## 2,4,6-trichloro-1,3,5-triazine (C2/c, No. 15)
r2SCAN+D4 results
ΔE<sub>f</sub>: 0.0 eV atom⁻¹

## antiperovskite Co<sub>3</sub>InN
r2SCAN meta-GGA results
bulk modulus B<sub>0</sub>: 214 GPa

## Ag<sub>8</sub>CeTe<sub>6</sub> (R-3, No. 148)
r2SCAN+rVV10 results
calculated E<sub>g</sub>: 0.4 eV

## Fe2CoGa (F-43m)
r2SCAN+DMFT at 600 K with a fixed double counting, paramagnetic results
DMFT gap in the paramagnetic phase: 0.0 eV
largest DMFT instantaneous on-site magnetic moment (z component): 2.69 μ_B
largest long-time local moment (z component, paramagnetic DMFT): 2.43 μ_B

## Ge<sub>8</sub>Mn<sub>9</sub>Nb<sub>2</sub> (Pnma, No. 62)
r2SCAN meta-GGA results
remark: the magnetic order is undecided
net magnetic moment μ: 0.0 Bohr magnetons per atom

## CuO<sub>12</sub>P<sub>4</sub>Zn (C2/c, No. 15)
PBEsol+DMFT at 600 K, paramagnetic results
largest DMFT instantaneous on-site magnetic moment (z component): 0.98 μ_B
long-time local moment from DMFT: 0.94 μ_B

## bismuth orthoborate (P2<sub>1</sub>/c, No. 14)
r2SCAN meta-GGA results
ρ: 6.77 g/cm^3
signed distance to the hull of all other phases (positive above): -1 meV/atom
energy of cohesion: 5.35 eV atom⁻¹

## GeI3 (R-3)
r2SCAN+rVV10 results
ΔE<sub>f</sub>: -0.3 eV atom⁻¹